According to DFT (PBEsol), GaFeN8 (space group P-1) (remark: doubtful: two programs disagree under PBEsol) has an E_mix (ref. FeN4 and GaN4, both P-1) of 95.91 meV/atom.